Computed values

Task: estimate the r2SCAN on HSE06 geometries result for a substitutional Pd impurity at the Sn site in rutile SnO2 (P42/mnm, No. 136) (charge -1, spin 1/2, about C2h symmetry, nucleus: Sn with 6 O at 2.05 to 2.08 Å, 3.69 Å from the atom with the most spin, mean of 4 alike) (remark: the isotropic part lacks core polarization).
Answer: isotropic ¹¹⁹Sn hyperfine coupling constant A_iso -66.0 MHz and anisotropic ¹¹⁹Sn hyperfine coupling constant b (A∥ = a + 2b) -1.34 MHz